Compound  System  Method  Remark  Result
(100)-(2×1) Si<sub>0.5</sub>Ge<sub>0.5</sub> with one Cl on each dimer atom  etch step (*Ge)GeCl3 → *GeCl + GeCl2(g) (GeCl2 leaving; once the site has reacted with 2 Cl2), one Ge at the site starts with bonds of 2.17, 2.17 and 2.18 Å to Cl and 2.57 Å to another Ge, simulation cell of 1.22 nm²  r2SCAN+rVV10  includes the strain of a crowded layer; one random arrangement of the alloy  Ge-Cl distance of the newly formed bond in the product 2.28 Å
Ge(100)-(2×1) passivated with one Cl per dimer atom (two per dimer)  etch step (*Ge)2(*GeCl)GeCl + HCl(g) → (*Ge)(*GeCl)GeCl2 + *GeH (HCl breaking the Ge-Ge back bond), 1.28 nm² supercell  r2SCAN+rVV10  -  Ge-Cl distance of the newly formed bond in the product 2.16 Å; Ge-H distance of the newly formed bond in the product 1.53 Å